{"compound": "ordered Hf0.5Zr0.5Mo2O8", "space_group": "Pm, no. 6", "system": "(001) in-plane biaxial strain of +1.6%", "method": "CAM-B3LYP", "theoretical smallest direct gap [eV]": 8.158}
{"compound": "Nb9AsO25", "space_group": "P4/n, no. 85", "method": "AM05", "theoretical smallest direct gap [eV]": 2.351}